DFT results

Formula; Space group; Functional; Result; observed
NaYMgGe₂Se₆; P312; hybrid DFT (HSE06); "calculated minimum direct band gap 2.61 eV; calculated SOC-corrected band gap 2.54 eV"; -
orthorhombic LuFeO₃; Pnma; DFT (r2SCAN); "crystallographic density D_x 8.48 g/cm³; signed distance to the hull of all other phases (positive above) -6 meV atom⁻¹; cohesive energy per atom 6.25 eV atom⁻¹"; density = 8.46 g/cm³ (single crystal, X-ray density, X-ray diffraction)
YThSi₂(221) surface; C2/c; DFT (r2SCAN); vacuum work function 3.4 eV; -
BaSrY₂₆Zn₅S₂₃; P4/mmm; DFT (r2SCAN); "crystallographic density D_x 4.77 g/cm³; signed distance to the hull of all other phases (positive above) 39 meV atom⁻¹; cohesive energy per atom 5.24 eV atom⁻¹; total density of states (TDOS) at E_F 0.34 per eV per atom"; -